Computed values

An O atom (bonded to 2 Ga and 1 Zn; 3.60 Å from the defect) at an O vacancy holding one H (charge -1; as H on metal; the missing O was bonded to 2 Ga and 1 Zn; nearest metals Ga at 1.4 Å, Zn at 1.5 Å, Ga at 2.1 Å, Zn at 3.1 Å and Ga at 3.3 Å) in a-GaZnO (Ga:Zn = 2:1) was studied in LAK on r²SCAN geometries (remark: such values missed their lab check; a learned potential made the glass; metals trap two of the electrons, and in HSE06 such forms are almost never as stable as charge +1; the sign means little, as η is near 1), where its quadrupole coupling C_Q of ¹⁷O equals -5.14 MHz.
Within LAK on r²SCAN geometries, an O atom (neighbours Ga at 1.80 Å (which has 4 O), Ga at 1.90 Å (4 O), Zn at 2.01 Å (5 O); 3.42 Å from the defect) at an O vacancy holding two H (charge 0; as two H on metals; the missing O was bonded to 4 In; nearest metals In at 2.1 Å, In at 2.3 Å, In at 2.3 Å, In at 2.5 Å and Zn at 3.5 Å) in amorphous InGaZnO4 with a low mass density of 5.53 g cm⁻³ (remark: such values missed their lab check; a learned potential made the glass; the structure isn't a minimum in HSE06) is found to have a quadrupole coupling C_Q of ¹⁷O of 4.83 MHz and a field-gradient asymmetry η of 0.69.
Within LAK on r²SCAN geometries, an O atom (bonded to 3 In; to 4 In without the defect; 1.65 Å from the defect) at an O vacancy (charge +2; the missing O was bonded to 4 In; nearest metals In at 1.9 Å, In at 2.3 Å, In at 2.6 Å, In at 2.8 Å and In at 3.0 Å) in amorphous In2O3 (remark: such values missed their lab check; a learned potential made the glass) is found to have a quadrupole coupling C_Q of ¹⁷O of 3.04 MHz.
An O atom (bonded to 1 Ga and 3 Zn; 3.84 Å from the defect) at an O vacancy holding one H (charge +1; as H on metal; the missing O was bonded to 1 In, 1 Ga and 1 Zn; nearest metals Ga at 2.0 Å, Zn at 2.3 Å, In at 2.7 Å, Zn at 3.3 Å and Zn at 3.5 Å) in amorphous In-Ga-Zn-O (In:Ga:Zn = 1:3:6) was studied in HSE06 on r²SCAN geometries (remark: such values missed their lab check; a learned potential made the glass; includes a lasting rearrangement of the glass), where its quadrupole coupling C_Q of ¹⁷O equals -1.19 MHz.
An O atom (bonded to 2 Ga and 1 Zn; 2.24 Å from the defect) at interstitial H (charge +1; as a hydroxyl; nearest metals Ga at 2.4 Å, Ga at 2.4 Å, Zn at 2.4 Å, Ga at 2.7 Å and Zn at 2.8 Å) in amorphous In-Ga-Zn-O (In:Ga:Zn = 1:2:1) was studied in HSE06 on r²SCAN geometries (remark: such values missed their lab check; a learned potential made the glass), where its quadrupole coupling C_Q of ¹⁷O equals 5.10 MHz.
Within r²SCAN with semicore states, an O atom (bonded to 1 In and 2 Zn at 1.92 to 2.05 Å) in amorphous In-Ga-Zn-O (In:Ga:Zn = 3:1:2) (defect-free quenched configuration #1) (remark: such values missed their lab check; a learned potential made the glass) is found to have a quadrupole coupling C_Q of ¹⁷O of 4.55 MHz.
Within r2SCAN, an O atom (bonded to 4 Zn; 3.04 Å from the defect) at an O vacancy holding one H (charge +1; as H on metal; the missing O was bonded to 1 In and 3 Zn; nearest metals Zn at 1.6 Å, Zn at 2.3 Å, In at 2.3 Å, Zn at 2.9 Å and Zn at 3.6 Å) in amorphous In-Zn oxide (In:Zn = 1:2) (remark: such values missed their lab check; a learned potential made the glass; includes a lasting rearrangement of the glass) is found to have a quadrupole coupling C_Q of ¹⁷O of 2.40 MHz and a field-gradient asymmetry η of 0.53.
Within HSE06 on r²SCAN geometries, an O atom (bonded to 1 Ga and 3 Zn; 3.11 Å from the defect) at an O vacancy holding one H (charge +1; as H on metal; the missing O was bonded to 4 Zn; nearest metals Zn at 1.7 Å, Zn at 2.1 Å, Zn at 2.7 Å, Zn at 2.7 Å and Ga at 3.2 Å) in amorphous Ga-Zn oxide (Ga:Zn = 1:5) (remark: such values missed their lab check; a learned potential made the glass; the sign means little, as η is near 1) is found to have a quadrupole coupling C_Q of ¹⁷O of 2.16 MHz.